First-principles data

| formula | system | functional | remark | result |
|---|---|---|---|---|
| vacant O site near the interface of orthorhombic-phase Hf0.5Zr0.5O2(100) on amorphous SiO2 | 1.8 Å into the orthorhombic Hf0.5Zr0.5O2 from interface 2 | r2SCAN | one site in one model; a metastable level in HSE06; the same calculation in HSE06 missed its lab check | ε(0/-1) above the valence band of orthorhombic-phase Hf0.5Zr0.5O2 4.15 eV; ε(-1/-2) above the valence band of orthorhombic-phase Hf0.5Zr0.5O2 4.10 eV |
| H_i near the o-Hf0.5Zr0.5O2(100)/a-Al2O3 interface | 5.4 Å into the amorphous Al2O3 from interface 2, bonded to 1 O at charge +1, bonded to 2 Al at charge -1 | HSE06 | one site in one model; a metastable level; its depth differs with its charge; this method missed its lab check | ε(0/-1) above the valence band of orthorhombic-phase Hf0.5Zr0.5O2 2.28 eV; (0/-1) thermodynamic charge transition level referenced to the conduction-band minimum of orthorhombic Hf0.5Zr0.5O2, positive downward 3.28 eV; (0/-1) charge transition level above the VBM of amorphous Al2O3 2.00 eV; depth of the (0/-1) defect level below the conduction band edge of amorphous Al2O3 3.43 eV |